Simulation summary

crystal & symmetry & system & functional & surface formation energy [J/m2] \\
\hline
TaSnSe2 & P-6m2 & (11-20) face, 6.8 Å thick film & r2SCAN & 0.83 \\